First-principles data

| crystal | space group | system | method | volume [Å³/atom] |
|---|---|---|---|---|
| PtTi5 | Cmmm, No. 65 | uniaxial [010] strain of +2% | GGA-PBEsol | 16 |